compound, symmetry, system, functional, result
CsZr6Te2, I4/mmm, -, DFT-PBEsol, calculated band gap 0.00 eV
K2CeHgF8, P4/n, (100)-oriented surface, DFT-r2SCAN, surface energy 0.35 J/m2